Simulation summary

GGA-PBE predicts that TaMo (space group Pm3̄m) (+5.4% [001]/[110] shear strain) has a DOS within ~0.2 eV of EF of 0.632 states/eV per atom, a mean Fermi velocity ⟨vF⟩ of 7.441 10⁵ m/s and a σ_shear of 3.832 GPa.